Calculated properties

Calculations on RbLiH2BrCl3 in P1, No. 1 with HSE (remark: doubtful) yield a mh* (harmonic average over directions) of 2.474 mₑ. With r²SCAN+D3(BJ), we obtain for a sheet of PtTeSe4 in P-1 (1 layer) (remark: doubtful) a mh* (harmonic average over directions) of 0.931 mₑ. With r²SCAN, we obtain for LiAgIn4Se6I2 in P1 (remark: doubtful) a mh* (harmonic average over directions) of 0.529 mₑ. Calculations on Cd8TeSe4S3 in Cm, No. 8 with GGA-PBEsol yield a mh* (harmonic average over directions) of 0.201 mₑ and an enthalpy of mixing ΔH_mix from the Pmc21 end members Cd2SeS and Cd2TeSe of 10.72 meV atom⁻¹.